DFT results

crystal & system & method & average Al–C bond length between deposited atoms and the substrate [Å] & average Ni–C bond length between deposited atoms and the substrate [Å] \\
\hline
Al-terminated CsCl-type NiAl(100) with 7.6 C atoms per nm², deposited at random and annealed & 2-sample average, 131 Å² lateral cell & DFT-r2SCAN & 2.00 & 2.12 \\